DFT results

1. Li2TlAsS4 (space group I-42m), biaxially strained by +1% in the (100) plane: r2SCAN meta-GGA V/N 22.8 Å³ per atom
2. Ta5MoSi8 (space group Amm2): r2SCAN meta-GGA V/N 14.9 Å³ per atom